According to r2SCAN, NaCoAs (P4/nmm) has a formation energy from the elements of -0.3 eV per atom.

At the r2SCAN+U level, orthorhombic Cr<sub>5</sub>O<sub>6</sub> (chromium oxide) (Cmmm, no. 65) shows a formation energy from the elements of -2.0 eV per atom.

At the PBE level, KCuCoSe2 (Cccm) shows a formation energy from the elements of -0.5 eV per atom.

At the r2SCAN+rVV10 level, hexagonal Ba<sub>2</sub>ZnGe<sub>3</sub> (barium zinc germanide) (P6/mmm, no. 191) shows a formation energy from the elements of -0.6 eV per atom.

At the r2SCAN level, orthorhombic intermetallic Ca<sub>2</sub>Pt<sub>2</sub>Zn (Fdd2, no. 43) shows a formation energy from the elements of -0.9 eV per atom.

At the r2SCAN level, cubic Sr<sub>2</sub>TiVO<sub>6</sub> (strontium titanium vanadium oxide) (Fm-3m, no. 225) shows a formation energy from the elements of -3.2 eV per atom.

At the r2SCAN level, LuZrF6 (Fm-3m) shows a formation energy from the elements of -3.9 eV per atom.

At the r2SCAN+rVV10 level, LaRu2As2 (I4/mmm) shows a formation energy from the elements of -0.9 eV per atom.